Computed values

r2SCAN+rVV10, from the optical spectrum predicts that Ba1 Cu1 Si1 (P63/mmc) has a Drude plasma frequency of 4.51 eV.
r2SCAN, from the optical spectrum gives Ca1 Sn3 (Pm-3m) a Drude plasma frequency of 5.16 eV.
r2SCAN, from the optical spectrum gives CaNi2Si (P63/mmc) a Drude plasma frequency of 5.58 eV.
r2SCAN, from the optical spectrum predicts that Ga1 Pt1 (P213) has a Drude plasma frequency of 3.30 eV.
r2SCAN, from the optical spectrum predicts that F2 I4 Ir1 (I4/mmm) has a Drude plasma frequency of 3.89 eV.
r2SCAN, from the optical spectrum predicts that Al3 Ga2 Pd1 (I4cm) has a Drude plasma frequency of 4.13 eV.
r2SCAN+rVV10, from the optical spectrum gives Au2 Sr1 (P6/mmm) a Drude plasma frequency of 5.30 eV.
r2SCAN+rVV10, from the optical spectrum gives Bi1 Na2 Sn1 (P4/mmm) a Drude plasma frequency of 6.68 eV.
r2SCAN, from the optical spectrum gives Be1 Ir1 Zr1 (Pnma) a Drude plasma frequency of 3.70 eV.
r2SCAN, from the optical spectrum predicts that Bi4 Te1 Th1 (P4/nmm) has a Drude plasma frequency of 6.40 eV.
r2SCAN, from the optical spectrum predicts that Mg1 Po6 Te2 (P4/nmm) has a Drude plasma frequency of 7.33 eV.
r2SCAN, from the optical spectrum gives WCoP2 (P63/mmc) a Drude plasma frequency of 4.44 eV.
r2SCAN+rVV10, from the optical spectrum predicts that CsLuI3 (P63/mmc) has a Drude plasma frequency of 2.19 eV.
r2SCAN+rVV10, from the optical spectrum predicts that K5CdAs2 (P-3m1) has a Drude plasma frequency of 1.56 eV.
r2SCAN, from the optical spectrum predicts that Cl2 N1 P1 Ti2 (P-3m1) has a Drude plasma frequency of 3.17 eV.
r2SCAN, from the optical spectrum gives Cu1 S2 Zr1 (P3m1) a Drude plasma frequency of 3.70 eV.
r2SCAN, from the optical spectrum gives K1 Mg2 Na2 Sb4 (P4/nmm) a Drude plasma frequency of 4.66 eV.
r2SCAN, from the optical spectrum predicts that MgNiGe (Pnma) has a Drude plasma frequency of 4.61 eV.
PBEsol, from the optical spectrum gives Ca1 N2 Ta1 (Fd-3m) (wavelength: 555, thickness: 200) a Drude plasma frequency of 4.39 eV.
r2SCAN+rVV10, from the optical spectrum predicts that Cl5 Hg4 Zr1 (Amm2) (wavelength: 633, thickness: 10) has a Drude plasma frequency of 3.32 eV.
r2SCAN, from the optical spectrum predicts that Al1 C2 Lu1 Nb2 (P63/mmc) has a Drude plasma frequency of 4.13 eV.
r2SCAN+D3, from the optical spectrum gives Ba2N (dibarium nitride) (R-3m) a Drude plasma frequency of 2.15 eV.
r2SCAN+rVV10, from the optical spectrum gives Cs2PdAu (P-3m1) a Drude plasma frequency of 3.02 eV.
r2SCAN, from the optical spectrum gives padmaite (BiPdSe) a Drude plasma frequency of 2.85 eV.